Calculated properties

Within r2SCAN+U shifted to the HSE06 gap, Cl6CoCuRb2 (space group C2/m, #12) is found to have a calculated optical absorption onset relative to E_g of 0.17 eV, a direct optical absorption onset E_onset at 10 μm⁻¹ of 2.47 eV, an optical absorption coefficient for vertical transitions at a wavelength of 589 nm of 0.00 per μm and a limiting efficiency of a 0.5-micrometre-thick solar cell based on the direct absorption spectrum of 13.6 %. Within r2SCAN+rVV10 shifted to the HSE06 gap, CsNaO4Tc (space group I-4, #82) is found to have a calculated optical absorption onset relative to E_g of 0.01 eV, a direct optical absorption onset E_onset at 10 μm⁻¹ of 5.33 eV, an optical absorption coefficient for vertical transitions at a wavelength of 589 nm of 3.9 per μm and a limiting efficiency of a 0.5-micrometre-thick solar cell based on the direct absorption spectrum of 6.3 %. HRhS2 (space group R3m, #160) was studied in r2SCAN+rVV10 shifted to the HSE06 gap, where its calculated optical absorption onset relative to E_g equals 0.21 eV, its direct optical absorption onset E_onset at 10 μm⁻¹ equals 2.74 eV, its optical absorption coefficient for vertical transitions at a wavelength of 589 nm equals 0.00 per μm and its limiting efficiency of a 0.5-micrometre-thick solar cell based on the direct absorption spectrum equals 12.4 %. DyPo2Tl (space group R-3m, #166) was studied in r2SCAN+rVV10 shifted to the HSE06 gap (remark: 4f levels left out), where its calculated optical absorption onset relative to E_g equals 1.31 eV, its direct optical absorption onset E_onset at 10 μm⁻¹ equals 2.33 eV, its optical absorption coefficient for vertical transitions at a wavelength of 589 nm equals 1.4 per μm and its limiting efficiency of a 0.5-micrometre-thick solar cell based on the direct absorption spectrum equals 7.3 %. Within r2SCAN shifted to the HSE06 gap, NaFeHfS3 (space group P-1) is found to have a calculated optical absorption onset relative to E_g of 0.18 eV, a direct optical absorption onset E_onset at 10 μm⁻¹ of 1.55 eV, an optical absorption coefficient for vertical transitions at a wavelength of 589 nm of 12 per μm and a limiting efficiency of a 0.5-micrometre-thick solar cell based on the direct absorption spectrum of 23.8 %. Within r2SCAN shifted to the HSE06 gap, LiNa3S6Zr2 (space group C2/m, #12) is found to have a calculated optical absorption onset relative to E_g of 0.55 eV, a direct optical absorption onset E_onset at 10 μm⁻¹ of 3.21 eV, an optical absorption coefficient for vertical transitions at a wavelength of 589 nm of 0.00 per μm and a limiting efficiency of a 0.5-micrometre-thick solar cell based on the direct absorption spectrum of 3.3 %. Within r2SCAN shifted to the HSE06 gap, K2Li2S4Zr (space group C2/m, #12) is found to have a calculated optical absorption onset relative to E_g of 0.11 eV, a direct optical absorption onset E_onset at 10 μm⁻¹ of 3.48 eV, an optical absorption coefficient for vertical transitions at a wavelength of 589 nm of 0.00 per μm and a limiting efficiency of a 0.5-micrometre-thick solar cell based on the direct absorption spectrum of 15.4 %. Cd2SnS4 (space group I-4) was studied in r2SCAN+rVV10 shifted to the HSE06 gap, where its calculated optical absorption onset relative to E_g equals 0.04 eV, its direct optical absorption onset E_onset at 10 μm⁻¹ equals 3.38 eV, its optical absorption coefficient for vertical transitions at a wavelength of 589 nm equals 0.00 per μm and its limiting efficiency of a 0.5-micrometre-thick solar cell based on the direct absorption spectrum equals 13.5 %. Ag3As2InO8 (space group C2/m, #12) was studied in r2SCAN shifted to the HSE06 gap, where its calculated optical absorption onset relative to E_g equals 0.96 eV, its direct optical absorption onset E_onset at 10 μm⁻¹ equals 4.58 eV, its optical absorption coefficient for vertical transitions at a wavelength of 589 nm equals 0.00 per μm and its limiting efficiency of a 0.5-micrometre-thick solar cell based on the direct absorption spectrum equals 6.3 %. Within r2SCAN+rVV10 shifted to the HSE06 gap, Cl8Cu2RbTh (space group P-1, #2) is found to have a calculated optical absorption onset relative to E_g of 0.00 eV, a direct optical absorption onset E_onset at 10 μm⁻¹ of 0.91 eV, an optical absorption coefficient for vertical transitions at a wavelength of 589 nm of 1.0 per μm and a limiting efficiency of a 0.5-micrometre-thick solar cell based on the direct absorption spectrum of 13.5 %. CuLa5O7S5Ti2 (space group Pnma, #62) was studied in r2SCAN shifted to the HSE06 gap, where its calculated optical absorption onset relative to E_g equals 0.15 eV, its direct optical absorption onset E_onset at 10 μm⁻¹ equals 2.67 eV, its optical absorption coefficient for vertical transitions at a wavelength of 589 nm equals 0.00 per μm and its limiting efficiency of a 0.5-micrometre-thick solar cell based on the direct absorption spectrum equals 10.7 %. Within r2SCAN+rVV10 shifted to the HSE06 gap, InAsSe (space group Pnma) is found to have a calculated optical absorption onset relative to E_g of 0.06 eV, a direct optical absorption onset E_onset at 10 μm⁻¹ of 2.39 eV, an optical absorption coefficient for vertical transitions at a wavelength of 589 nm of 7.4 per μm and a limiting efficiency of a 0.5-micrometre-thick solar cell based on the direct absorption spectrum of 30.1 %.